r²SCAN+rVV10 run on individual H adatom on a bare (-111)-oriented monoclinic ZrO2 substrate (remark: this method missed its lab check on barriers; it may desorb before it hops; the saddle lies beneath the surface; may depend on the cell and k-mesh) finished: adatom migration barrier for hopping in the second most favorable direction = 1.918 eV
rev-vdW-DF2 run on a single Ti adatom on bare C54-TiSi2(001) (remark: the same calculation in r2SCAN+rVV10 missed its lab check on barriers; the adatom is only metastable, as it can enter the surface; the adatom is metastable, as it's lower once it enters or rearranges the surface; it may sink or react before it hops; the thin slab distorts; the surface is metastable, as it has a lower form) finished: adatom migration barrier for hopping in the second most favorable direction = 0.360 eV